- Zr3Ti4N7 (R-3m), C incorporated on the N sublattice (site 4 of 4), 14.3% C: SCAN+rVV10 electronic density of states near the Fermi level (within about 0.4 eV) 0.355 states/eV per atom
- half-Heusler ZrPdGe, (110)-oriented surface, 8.6 Å film: mTASK E_vac − E_CBM 3.0 eV
- Hf5Fe4Pd (P4/mmm), (101) surface, 9.1 Å film: HSE12s electronic density of states near the Fermi level (within about 0.2 eV) 0.502 states/eV per atom, largest on-site spin moment 3.045 μB
- TiV2Ta3Ge3 (Amm2): optPBE-vdW electronic density of states near the Fermi level (within about 0.4 eV) 0.823 states/eV per atom, DOS spin polarization near EF 13.09 %, largest on-site spin moment 0.907 μB, energy of mixing ΔE_mix (reference states: TiTaGe and VTaGe, both in space group P-62m) 17.65 meV/atom
- TiTaAl (P63/mmc): DFT (r2SCAN) electronic density of states near the Fermi level (within about 0.2 eV) 0.345 states/eV per atom
- KOsF6 (R-3): hybrid DFT (HSE06) net spin moment 0.4 Bohr magnetons per atom
- Sc3CoAg2 (Cmmm), neutral Ag vacancy (next to 6 Ag and 8 Sc), 36-atom cell: r2SCAN+rVV10 electronic density of states near the Fermi level (within about 0.4 eV) 0.737 states/eV per atom
- TiCo6Al5 (Cmmm), (010)-oriented surface, 12.0 Å film: HSE12 (remark: doubtful: it includes the strain energy of another functional's geometry) surface energy 2.1 J/m^2